Calculated properties

At the HSE06+D3(BJ) level, an isolated sheet of F2O2U (space group R-3m) (3-layer) shows a calculated minimum vertical band gap of 5.020 eV and a hole effective mass (harmonic mean over directions) of 5.216 m_e.
According to SevenNet-l3i5 (machine-learned potential), Ba3O6Ti2(101) surface (space group I4/mmm) (slab thickness = 7.8 Å) has a γ_surf of 0.55 J m⁻².
According to EV93, the (111) surface of Pu3Ga (space group Pm-3m) (5.1 Å film) (remark: not the ground state) has a net spin moment of 4.62 μ_B/atom.
According to GGA-PBEsol, Sb substituting for Ge (site 1 of 2) in UCo2Ge2 (space group Cmmm) (1 in 12) has an energy of substitution of 0.83 eV.